compound	system	functional	remark	result
sinoite (Si2N2O)	P dopant on a Si site (PSi), net magnetization 0 μB (q = -1), 1 μB (q = -2)	r2SCAN	it has rearranged away from the named sites; one charge is never the lowest (negative U); such barriers missed their lab check, and real ones can be far lower	classical barrier for electron capture at charge state -1 (configuration-coordinate diagram) 0.66 eV
SiH3N(CH3)2* → SiH2N(CH3)2* + H* on Ni/Si-terminated NiSi(111) with 1.9 EtCp/nm² preadsorbed	1.54 nm² surface supercell	RPBE//rev-vdW-DF2	the saddle has no imaginary mode on a rigid slab; any barrier to entering the layer is left out; the saddle is mainly another motion than the bond's breaking	transition-state energy relative to the gas-phase reactant 0.77 eV
isolated Sn adatom on Os(0001) at an A step (square microfacet)	-	transition-state theory on PBEsol with r2SCAN+rVV10's prefactor	the same calculation in r2SCAN+rVV10 missed its lab check on barriers; only a scale, as the barrier is under 3 kT	per-path rate constant for adatom hopping on the terrace at 250 °C 1.1e+11 s⁻¹; per-path rate constant for adatom hopping on the terrace at 400 °C 1.9e+11 s⁻¹
Ba-substituted rocksalt CaO (2 Ba_Ca per 16-f.u. cell)	one quasi-random cell, stress-free, space group Fmmm, pseudocubic axes a ≤ b ≤ c, single domain at 0 K and fixed strain	LDA	the same calculation in r2SCAN+rVV10 missed its lab check	average static dielectric constant 25.0; static εr (E ∥ a) 23.2; static κ along the b axis 23.2; static dielectric constant along c 28.5